| formula | symmetry | method | result |
|---|---|---|---|
| GeI₆Sr₂ | R3̄m | r2SCAN + spin-orbit coupling | valence spin splitting 0.00 meV; valence spin splitting coefficient α 0.00 eV Å; conduction spin splitting 0.00 meV; conduction spin splitting coefficient α 0.00 eV Å |
| C₄H₈Br₄Si | P4̄2₁c | r2SCAN + spin-orbit coupling | valence spin splitting 0.00 meV; conduction spin splitting 0.00 meV |
| vacancy-ordered double perovskite Br₆Cs₂Pt | - | r2SCAN + spin-orbit coupling | valence spin splitting 0.00 meV; valence spin splitting coefficient α 0.00 eV Å; conduction spin splitting 0.00 meV; conduction spin splitting coefficient α 0.00 eV Å |
| La₈O₈SeTe₃ | P4/mmm | r2SCAN + spin-orbit coupling | valence spin splitting 0.00 meV; valence spin splitting coefficient α 0.00 eV Å; conduction spin splitting 0.00 meV; conduction spin splitting coefficient α 0.00 eV Å |
| Ag₃Cs₃S₈Ta₂ | C2 | r2SCAN + spin-orbit coupling | valence spin splitting 0.00 meV; valence spin splitting coefficient α 0.06 eV Å; conduction spin splitting 5 meV; conduction spin splitting coefficient α 0.12 eV Å |
| C₄H₉Li₂MoNO₉ | C2/m | r2SCAN + spin-orbit coupling | valence spin splitting 0.00 meV; valence spin splitting coefficient α 0.00 eV Å; conduction spin splitting 0.00 meV; conduction spin splitting coefficient α 0.00 eV Å |
| Li2O | Pnma | r2SCAN + spin-orbit coupling | valence spin splitting 0.00 meV; valence spin splitting coefficient α 0.00 eV Å; conduction spin splitting 0.00 meV; conduction spin splitting coefficient α 0.00 eV Å |
| Li4MoO5 | P-1 | r2SCAN + spin-orbit coupling | valence spin splitting 0.00 meV; valence spin splitting coefficient α 0.00 eV Å; conduction spin splitting 0.00 meV; conduction spin splitting coefficient α 0.00 eV Å |